Computed values

formula	system	functional	remark	result
intermediate in the aqueous cleavage of the Si-O bond of SiH2(OH)-OSiH3 (a cluster model of hydrogen silsesquioxane) by HF2⁻	3 further explicit waters, etchant at 1 mol/L, associative path; at this point: adduct	B3LYP-D4/C-PCM	-	silicon–oxygen separation along the bond to the leaving group 1.794 Å; length of the new Si-F bond 1.769 Å; entering group–reaction centre–leaving group bond angle 179 deg
amorphous phase of SiO2	reaction Si-O + CH3OH → Si-OCH3 + H-O of one molecule with one Si-O bond, at one Si–O–Si linkage of 143°, 1.62 Å breaking bond selected for a low-energy final state, target Si bonded to 4 O, leaving O to 2 Si	r²SCAN on r²SCAN+rVV10 geometries	the same calculation in r2SCAN+rVV10 missed its lab check on reaction energies; a learned potential made the glass	reaction energy relative to the gas-phase molecule and the pristine glass (negative = exothermic) -0.68 eV
Y-doped polar orthorhombic HfO2 (Pca2₁) with Y on 12.5% of cation sites and charge-compensating vacancies on 3.12% of O sites	σ = 0, Hf28Y4O62 SQS (one configuration), homogeneous P reversal through P4_2/nmc	r²SCAN	the same calculation in r2SCAN+rVV10 missed its lab check; real films switch at far lower fields	intrinsic switching field from the maximum slope of the energy path, forward 10.0 MV/cm; ideal coercive field from the steepest point of the switching energy profile, backward 2.8 MV/cm
gaseous GeCl2(NMe2)2	name: dichlorobis(dimethylamino)germane	ωB97M-V//ωB97X-D3(BJ)	-	chlorine 3p content of the orbital containing the added electron in the relaxed negative ion 30 %; germanium 4p content of the orbital containing the added electron in the relaxed negative ion 23 %; germanium 4s content of the orbital containing the added electron in the relaxed negative ion 23 %; nitrogen 2p content of the orbital containing the added electron in the relaxed negative ion 15 %; root-mean-square (RMS) radius of the orbital occupied by the extra electron in the geometry-optimized anion 2.2 Å
acetylacetone (enol) adsorbed on bare Si0.5Ge0.5(100), with buckled dimers (p(2×2))	adsorbed as the whole molecule, 0.82 per square nanometre	ωB97M-V//r²SCAN+rVV10	the same calculation in r2SCAN+rVV10 missed its lab check; one random arrangement of the alloy	adsorption energy, defined as E(adsorbate/surface) − E(surface) − E(free adsorbate) -2.39 eV
bare RuAl(110)	surface Ru atom (bonded to 6 Al and 4 Ru, and to O of the adsorbate; 0.1 Å above the adsorbate-free surface's top heavy atom) beside intact adsorbed SiMe3(OMe), coverage 1.00 per nm²	PBEsol ΔSCF on r²SCAN+rVV10 geometries	its lab check passed, but had no case like this; its calibration, in a metal, may not carry over; at best metastable, as a reacted form is lower	Fermi-referenced Ru 3d5/2 XPS binding energy calibrated to a single measured peak 278.77 eV
adsorbate-free Ru(0001)	surface Ru atom (bonded to 9 Ru, and to N and Ti of the adsorbate; 0.2 Å above the adsorbate-free surface's top heavy atom) beside intact adsorbed Ti(NMe2)4, θ = 0.99 nm⁻²	RPBE ΔSCF on r²SCAN+rVV10 geometries	its lab check passed, but had no case like this	Fermi-referenced Ru 3d5/2 XPS binding energy calibrated to a single measured peak 279.81 eV; ΔBE(Ru 3d5/2) vs. the substrate peak -0.18 eV
a-SiOCN containing 11 at.% H (Si40O40N18C10H14 cell)	one Kr atom, at the diffusion bottleneck of one supercell, ring containing 9 Si, 6 N and 3 O, centred 1.64 Å from the nearest atom of the undistorted network, closest approach Kr···H 2.42 Å	rev-vdW-DF2 on r²SCAN+rVV10 geometries	not checked against measurements; the glass is a bond-switching model	percolation barrier for permeation through the glass, measured from the free gas 1.65 eV; overall diffusion barrier along the optimal minimum-energy path (MEP) through the glass, referenced to the lowest-energy site 1.97 eV
gas-phase reaction e + TiH3Cl → TiH2Cl + H⁺ + 2e	-	B2GP-PLYP-D3(BJ)//ωB97X-D3(BJ)	not checked against measurements	minimum energy thermochemically required for the reaction at 0 K 15.82 eV
a-InGaZnO (In:Ga:Zn = 5:1:3)	In atom (bonded to 6 O; 3.58 Å from the defect) at an O vacancy (charge 0; the missing O was bonded to 2 In, 1 Ga and 1 Zn; nearest metals Ga at 1.8 Å, In at 2.1 Å, In at 2.1 Å, Zn at 2.5 Å and Ga at 3.5 Å)	LAK on r²SCAN geometries	such values missed their lab check, which had only other elements; a learned potential made the glass; the sign means little, as η is near 1	quadrupole coupling constant C_Q of ¹¹⁵In -72 MHz
perovskite BaTiO3 with 1 Sn for Ti in 8 formula units	stress-free, space group R3m, pseudocubic axes a ≤ b ≤ c	DFT-LDA	not checked against measurements; includes local shifts around the defects	mean polar off-centring of titanium along the a axis 0.076 Å; mean Ti polar displacement ⟨ub⟩ 0.076 Å; average polar displacement of Ti along c 0.076 Å
Al adatom on Al/Ta-terminated D022 Al3Ta(112)	unreconstructed surface	RPBE	the same calculation in r2SCAN missed its lab check on pure metals' adatoms; uses lower magnetic states in which it wasn't relaxed	hopping barrier along [11-1] 0.14 eV; sum of formation and migration energies for diffusion along [11-1], stoichiometric composition at 300 °C 0.76 eV; migration barrier perpendicular to [11-1] 0.33 eV; sum of formation and migration energies for diffusion across [11-1], stoichiometric composition at 300 °C 0.95 eV